First-principles data

Within r²SCAN+U, Li3V2H2P4O16 (No. 1) is found to have an electron effective mass m* of 8.10 m0. Within r²SCAN, CdRhPuO6 (P-31c) is found to have a magnitude of the Pu spin magnetic moment with spin-orbit coupling of 1.20 Bohr magnetons.